Li5CuO4 [C2/m] / DD-r2SCANH with spin-orbit coupling / calculated bandgap: 3.73 eV